Simulation summary

Formula & Space group & Case & Theory & Work function Φ [eV] \\
\hline
tetragonal Li$_2$CuSn$_2$ & I4$_1$/amd & (103) face & r²SCAN+rVV10 & 3.7 \\